DFT results

[Boltzmann equation in r2SCAN, with Na's mass set to 108] NaLiBa2B2S6 (P21/c), temperature: 300, mass of: Na, mass: 108.0: κl,avg (300 K, BTE, r2SCAN, mass of one element modified) = 0.57 W/m-K, r2SCAN Boltzmann-transport lattice thermal conductivity κl along the best-conducting direction at 300 K after mass substitution on one element = 0.66 W/m-K, κ_lat along the lowest-conductivity axis (T = 300 K, BTE, r²SCAN, mass of one atomic species changed) = 0.45 W/m-K, lattice thermal conductivity anisotropy κ_max/κ_min at 300 K with one element's mass changed (BTE, r2SCAN) = 1.49, direction-averaged κL at 300 K without isotope scattering (r2SCAN phonon BTE, modified atomic mass for one element) = 0.57 W/m-K, mean phonon Γ/ω at 300 K (r2SCAN BTE, atomic mass of one species altered) = 4.77 %